| formula | symmetry | method | theoretical maximum solar cell efficiency for a film 50 nm thick [%] | calculated optical absorption edge minus bandgap [eV] |
|---|---|---|---|---|
| trigonal Mg₃Nb₆O₁₁ | P3̄m1 | an independent-particle absorption spectrum (r2SCAN, shifted to HSE06's gap) | 7.1 | 0.49 |
| chalcopyrite CuBS₂ | - | an independent-particle absorption spectrum (r2SCAN, shifted to HSE06's gap) | 0.4 | 0.59 |
| monoclinic In₃GaN₄ | Cm | an independent-particle absorption spectrum (r2SCAN, shifted to HSE06's gap) | 14.7 | 0.06 |
| chalcopyrite CuAlS2 | I-42d | an independent-particle absorption spectrum (r2SCAN, shifted to HSE06's gap) | 0.5 | 0.18 |
| chalcopyrite LiInTe₂ | - | an independent-particle absorption spectrum (r2SCAN, shifted to HSE06's gap) | 8.2 | 0.07 |